First-principles data

Crystal; System; Theory; Remark; Mean Born effective charge of P along a [e]; Mean Born effective charge of P along b [e]; Mean Born effective charge of P along c [e]; Mean Born effective charge of O along a [e]; Mean Born effective charge of O along b [e]; Mean Born effective charge of O along c [e]
anatase-type TiO2 with Ti-site co-doping by 1 In and 1 P per 8 formula units; minimum-energy configuration among those tried, stress σ = 0, SG Cm, ideal anatase axes a ≤ b; PBEsol on r²SCAN+rVV10 geometries; not checked against measurements; 3.85; 5.30; 4.65; -3.01; -2.75; -2.35
anatase-type TiO2 with Ti-site co-doping by 1 La and 1 P per 8 formula units; most stable configuration found, fully relaxed cell, P1 symmetry, ideal anatase axes with a ≤ b; PBEsol on r²SCAN+rVV10 geometries; "not checked against measurements; the anatase cell is probably only metastable; the anatase cell is partly reconstructed"; 3.95; 3.20; 4.38; -2.79; -2.35; -2.35